DFT results

Ta diffusion within the Σ5 symmetric tilt grain boundary with (310) boundary plane and [001] tilt axis in fcc Cu by DFT-r2SCAN (remark: this method missed its lab check) -> migration energy of the Ta–vacancy pair on Cu sites along [001] 1.35 eV, migration energy of the Ta–vacancy pair on Cu sites along [1-30] 1.60 eV, diffusion barrier of the Ta interstitial or interstitialcy along [001] 1.53 eV, diffusion barrier of the Ta interstitial or interstitialcy along [1-30] 1.83 eV